{"formula": "AlB2-type NbB2", "sg": "P6/mmm", "case": "+3% shear strain between [11-20] and [0001]", "xc": "AM05", "density of states within about 0.2 eV of the Fermi energy [states/eV per atom]": 0.351, "mean Fermi speed [10⁵ m/s]": 8.042}
{"formula": "Lu3ScHfN4", "sg": "Cm", "case": "+3% shear, axes [010] and [100]", "xc": "WC", "density of states within about 0.2 eV of the Fermi energy [states/eV per atom]": 0.300}
{"formula": "cobalt distannide", "sg": "I4/mcm", "case": "+1% uniaxial strain parallel to [100]", "xc": "DFT-LDA", "density of states within about 0.2 eV of the Fermi energy [states/eV per atom]": 0.531}
{"formula": "Ti4PtGa", "sg": "I422", "xc": "r2SCAN meta-GGA", "density of states within about 0.2 eV of the Fermi energy [states/eV per atom]": 1.230}
{"formula": "Au2InBi2", "sg": "P21/m", "case": "(100)-plane biaxial strain: -0.8%", "xc": "GGA-PBEsol", "remark": "doubtful", "density of states within about 0.2 eV of the Fermi energy [states/eV per atom]": 0.358}
{"formula": "FeMnSe3", "sg": "Cmc21", "xc": "r2SCAN meta-GGA", "density of states within about 0.2 eV of the Fermi energy [states/eV per atom]": 0.480, "spin polarisation near the Fermi level [%]": 8.01, "maximum local spin moment [Bohr magnetons]": 3.289}
{"formula": "InB3N3P", "sg": "Amm2", "xc": "vdW-DF3-opt2", "density of states within about 0.2 eV of the Fermi energy [states/eV per atom]": 0.325}
{"formula": "Ba2Cu2PAs", "sg": "P-6m2", "case": "-3% biaxial strain in the (10-10) plane", "xc": "GGA-PBEsol", "density of states within about 0.2 eV of the Fermi energy [states/eV per atom]": 0.133, "ΔE vs. the undeformed cell [meV per atom]": 17.52, "half-trace of the in-plane stress tensor (compression negative) [GPa]": -4.145}
{"formula": "PdZn", "sg": "Pmmn", "xc": "vdW-DF-cx", "density of states within about 0.2 eV of the Fermi energy [states/eV per atom]": 0.322, "mean Fermi speed [10⁵ m/s]": 8.435}
{"formula": "Rh3NiGa2", "sg": "P-3m1", "case": "-3% uniaxial strain along [1-100]", "xc": "r2SCAN meta-GGA", "density of states within about 0.2 eV of the Fermi energy [states/eV per atom]": 0.465, "spin polarisation near the Fermi level [%]": -50.91, "maximum local spin moment [Bohr magnetons]": 0.978, "ΔE vs. the undeformed cell [meV per atom]": 9.249, "stress along the uniaxial loading direction (positive for tension) [GPa]": -7.484}
{"formula": "Li2AgSb", "sg": "Amm2", "xc": "MS-PBEl", "density of states within about 0.2 eV of the Fermi energy [states/eV per atom]": 0.331, "mean Fermi speed [10⁵ m/s]": 3.682}
{"formula": "HfAu2", "sg": "I4/mmm", "xc": "r2SCAN+SOC", "density of states within about 0.2 eV of the Fermi energy [states/eV per atom]": 0.482, "mean Fermi speed [10⁵ m/s]": 3.165}
{"formula": "Sn2SiGe2", "sg": "R3m", "xc": "r2SCAN meta-GGA", "density of states within about 0.2 eV of the Fermi energy [states/eV per atom]": 0.072}
{"formula": "Zr3NiGe2Si2", "sg": "Pmm2", "case": "external pressure of 20 GPa", "xc": "optB88-vdW", "density of states within about 0.2 eV of the Fermi energy [states/eV per atom]": 0.374}
{"formula": "Ti5Mo", "sg": "P-3m1", "case": "in the V5Mo lattice", "xc": "r2SCAN+SOC", "density of states within about 0.2 eV of the Fermi energy [states/eV per atom]": 1.466}
{"formula": "Ru2CuAl4", "sg": "R-3m", "xc": "r2SCAN meta-GGA", "density of states within about 0.2 eV of the Fermi energy [states/eV per atom]": 0.248}
{"formula": "MgVN2", "sg": "P63/mmc", "xc": "GGA-PBEsol", "density of states within about 0.2 eV of the Fermi energy [states/eV per atom]": 0.401, "spin polarisation near the Fermi level [%]": -33.99, "maximum local spin moment [Bohr magnetons]": 0.450}
{"formula": "Zr6AgAu", "sg": "Pm-3", "case": "in the Ti6AgAu lattice", "xc": "GGA-PBEsol", "density of states within about 0.2 eV of the Fermi energy [states/eV per atom]": 1.045}
{"formula": "C11b Ti2Pd", "case": "+0.75% shear, axes [100] and [001]", "xc": "GGA-PBEsol", "density of states within about 0.2 eV of the Fermi energy [states/eV per atom]": 0.620, "mean Fermi speed [10⁵ m/s]": 4.234, "ΔE vs. the undeformed cell [meV per atom]": 0.216, "shear stress [GPa]": 0.681}
{"formula": "MgIn2SiSe6", "sg": "R-3", "case": "in the MgLa2SiSe6 lattice", "xc": "r2SCAN meta-GGA", "density of states within about 0.2 eV of the Fermi energy [states/eV per atom]": 0.140}
{"formula": "Ba2IrAu", "sg": "R3m", "case": "+2.4% equibiaxial strain in (0001), other strain components zero", "xc": "GGA-PBEsol", "remark": "doubtful: the average over energy may be far from the value at the Fermi level itself, and can even change the other way", "density of states within about 0.2 eV of the Fermi energy [states/eV per atom]": 0.690}
{"formula": "HfTiZr4Si4", "sg": "P4/m", "case": "(001)-plane biaxial strain: +1%", "xc": "rev-vdW-DF2", "density of states within about 0.2 eV of the Fermi energy [states/eV per atom]": 0.897}
{"formula": "HfAg3", "sg": "Pm-3m", "xc": "WC", "density of states within about 0.2 eV of the Fermi energy [states/eV per atom]": 1.181, "mean Fermi speed [10⁵ m/s]": 3.314}
{"formula": "Zr2NbB4", "sg": "Immm", "xc": "rev-vdW-DF2", "density of states within about 0.2 eV of the Fermi energy [states/eV per atom]": 0.389}